With rev-vdW-DF2, we obtain for Ti3V (Cmcm) (remark: doubtful: it includes the strain energy of another functional's geometry) a formation energy per atom of 0.06 eV atom⁻¹.

Calculations on Y6WO12 (R-3) (biaxially strained by -1.5% in the (11-20) plane) with DFT (PBEsol) (remark: without LO-TO splitting) yield a highest-frequency Γ mode without LO–TO splitting of 801 cm-1.